Computed values

Cl_O in amorphous In-Ga oxide (In:Ga = 2:1), in place of an O atom that was bonded to four In atoms at 2.08, 2.14, 2.15 and 2.40 Å by DD-PBE0 (remark: a learned potential made the glass; not checked against measurements; one site in one model) -> Fermi level, counted upwards from the conduction band minimum, at which the ion takes two electrons and parts into a neutral O vacancy and a distant ion (charge +1) 0.17 eV
Cl_O in amorphous Ga-Zn oxide (Ga:Zn = 1:5), in place of an O atom that was bonded to four Zn atoms at 1.82, 2.05, 2.12 and 2.18 Å by DD-PBE0 (remark: a learned potential made the glass; not checked against measurements; one site in one model; includes a lasting rearrangement of the glass) -> Fermi level, counted upwards from the conduction band minimum, at which the ion takes two electrons and parts into a neutral O vacancy and a distant ion (charge +1) 0.01 eV
F_O in amorphous In-Zn oxide (In:Zn = 1:2), in place of an O atom that was bonded to four Zn atoms at 1.88, 1.92, 1.94 and 2.12 Å by r²SCAN (remark: a learned potential made the glass; not checked against measurements; one site in one model) -> Fermi level, counted upwards from the conduction band minimum, at which the ion takes two electrons and parts into a neutral O vacancy and a distant ion (charge +1) 0.84 eV
O-site F dopant in low-density a-InGaZnO4 (4.75 g/cc), O site with Ga–O = 1.83 Å, Zn–O = 2.00 Å and In–O = 2.06 Å before defect formation by HSE06 (relaxed in HSE06) (remark: a learned potential made the glass; not checked against measurements; one site in one model) -> Fermi level, counted upwards from the conduction band minimum, at which the ion takes two electrons and parts into a neutral O vacancy and a distant ion (charge +1) 0.04 eV
F on O's site in amorphous In-Ga-Zn oxide (In:Ga:Zn = 1:1:2), at an O site originally bonded to Zn at 1.93 Å, Zn at 2.01 Å, In at 2.08 Å, Zn at 2.11 Å by DD-PBE0 (remark: a learned potential made the glass; not checked against measurements; one site in one model; includes a lasting rearrangement of the glass) -> Fermi level, counted upwards from the conduction band minimum, at which the ion takes two electrons and parts into a neutral O vacancy and a distant ion (charge +1) -0.38 eV
substitutional fluorine impurity (F_O) in amorphous In-Ga-Zn-O of composition In:Ga:Zn = 5:1:3, where the host O had one 1.88 Å bond to Ga and three bonds to In of 2.16, 2.18 and 2.23 Å by HSE06 (remark: a learned potential made the glass; not checked against measurements; one site in one model) -> Fermi level, counted upwards from the conduction band minimum, at which the ion takes two electrons and parts into a neutral O vacancy and a distant ion (charge +1) 1.05 eV